First-principles data

Calculations on SiH* dissociation to H* and Si* on the Ir(211) surface with harmonic transition-state theory on RPBE//rev-vdW-DF2 yield a log10 of the rate constant of the forward reaction in s⁻¹ at 200 °C of 10.3, a log10 of the rate constant of the forward reaction in s⁻¹ at 300 °C of 10.8, a log10 of the rate constant of the forward reaction in s⁻¹ at 400 °C of 11.1 and a log10 kb (s⁻¹ per site, unit coverages) at 300 °C of 7.7.
Calculations on the reaction SiCl2SiCl3* → SiCl3* + SiCl2* on Si-terminated PtSi(011) (axes b < a < c) with harmonic transition-state theory on RPBE//rev-vdW-DF2 (remark: the saddle is mainly another motion than the bond's breaking; further bonds break past the saddle) yield a log10 of the rate constant of the forward reaction in s⁻¹ at 200 °C of 1.9, a log10 of the rate constant of the forward reaction in s⁻¹ at 300 °C of 3.7, a log10 of the rate constant of the forward reaction in s⁻¹ at 400 °C of 5.0 and a log10 kb (s⁻¹ per site, unit coverages) at 300 °C of 0.8.
Calculations on the surface step Al(CH3)3* + ScI3* → Al(CH3)3I* + ScI2* on the Al/Sc-terminated (111) face of Al3Sc with harmonic transition-state theory on RPBE//rev-vdW-DF2 (remark: the saddle is only one stage's, and another may be higher; DFT didn't follow the whole path) yield a log10 of the site-normalized forward rate constant in s⁻¹ at unit coverages, 200 °C of 5.0, a log10 of the site-normalized forward rate constant in s⁻¹ at unit coverages, 300 °C of 6.6 and a log10 of the site-normalized forward rate constant in s⁻¹ at unit coverages, 400 °C of 7.5.
With harmonic transition-state theory on optB88-vdW//rev-vdW-DF2, we obtain for H abstraction from Si2H6* forming SiH3SiH2* and H* on Rh(111) functionalized with 1.9 acac per nm² (1.57 nm² cell, acac: acetylacetonate) (remark: the same calculation in rev-vdW-DF2 missed its lab check on clean surfaces' barriers; an adsorbed state may be short-lived; only a state on top of the layer, and a chemisorbed one may have been missed; it may split as it lands; the saddle is mainly another motion than the bond's breaking) a log10 of the rate constant of the forward reaction in s⁻¹ at 200 °C of 6.6, a log10 of the rate constant of the forward reaction in s⁻¹ at 300 °C of 7.4 and a log10 of the rate constant of the forward reaction in s⁻¹ at 400 °C of 7.9.
Calculations on the reaction Co(acac)* → Co* + acac* on Co(0001) (acac: acetylacetonate) with harmonic transition-state theory on r²SCAN+rVV10//rev-vdW-DF2 (remark: the same calculation in rev-vdW-DF2 missed its lab check on barriers; the saddle has no imaginary mode on a rigid slab) yield a log10 of the rate constant of the forward reaction in s⁻¹ at 200 °C of 5.8, a log10 of the rate constant of the forward reaction in s⁻¹ at 300 °C of 6.9, a log10 of the rate constant of the forward reaction in s⁻¹ at 400 °C of 7.7 and a log10 kb (s⁻¹ per site, unit coverages) at 300 °C of 7.4.
With harmonic transition-state theory on optB88-vdW//rev-vdW-DF2, we obtain for the reaction Ru(EtCp)(dmpd)* → Ru(CH3C(CH)CHC(CH2)CH3)(EtCp)* + H* on Ru(10-15) (dmpd: 2,4-dimethylpentadienyl) (remark: the same calculation in rev-vdW-DF2 missed its lab check on barriers) a log10 of the rate constant of the forward reaction in s⁻¹ at 200 °C of 10.0, a log10 of the rate constant of the forward reaction in s⁻¹ at 300 °C of 10.5, a log10 of the rate constant of the forward reaction in s⁻¹ at 400 °C of 10.9, a log10 kb (s⁻¹ per site, unit coverages) at 300 °C of -2.4 and a log₁₀ of the surface reaction probability per collision from the gas phase at 300 °C of 0.0.
Calculations on CHNH* → HCN* + H* on Si-terminated TiSi(210) (b < c < a) with harmonic transition-state theory on rev-vdW-DF2 (remark: this method missed its lab check on barriers) yield a log10 of the rate constant of the forward reaction in s⁻¹ at 200 °C of 2.0, a log10 of the rate constant of the forward reaction in s⁻¹ at 300 °C of 4.0, a log10 of the rate constant of the forward reaction in s⁻¹ at 400 °C of 5.4 and a log10 kb (s⁻¹ per site, unit coverages) at 300 °C of 3.1.
With harmonic transition-state theory on r²SCAN+rVV10//rev-vdW-DF2, we obtain for breakdown of Mo(C6H6)(CO) already adsorbed on molybdenum (110) into Mo(C6H6)* and CO* (remark: the same calculation in rev-vdW-DF2 missed its lab check on barriers; close to its periodic image, so may depend on the cell's size; an earlier saddle may be higher) a log10 of the rate constant of the forward reaction in s⁻¹ at 200 °C of 5.8, a log10 of the rate constant of the forward reaction in s⁻¹ at 300 °C of 7.1 and a log10 of the rate constant of the forward reaction in s⁻¹ at 400 °C of 8.1.